DFT results

crystal & symmetry & functional & lowest zone-center optical phonon frequency (negative if imaginary) [1/cm] & orientationally averaged electronic relative permittivity ε_r,∞ & polarization-averaged long-wavelength refractive index \\
\hline
orthorhombic ordered Mg0.5Zn0.5Te & Pmc21 & PBEsol & 35.93 & 7.041 & 2.654 \\